r²SCAN gives a (110)-oriented surface of Mg2CdZnS4 (magnesium cadmium zinc sulfide) (I-42m, tetragonal) (top layer S, then 2 Mg, from the bulk band edges) an ionization potential of 6.3 eV.